Simulation summary

evGW0 from r²SCAN gives NbSeCl3 [P2/c, #13] a least direct gap by evGW0 of 2.53 eV. evGW0 from r²SCAN gives Ag23LiS8F8 [P1, #1] a least direct gap by evGW0 of 1.85 eV. evGW0 from r²SCAN gives thortveitite-type In2Ge2O7 a least direct gap by evGW0 of 4.80 eV. Measurements on In2Ge2O7 (C2/m) find a band gap of 4.43 eV. evGW0 from r²SCAN gives ZnWO4 [P2/c] a least direct gap by evGW0 of 4.89 eV.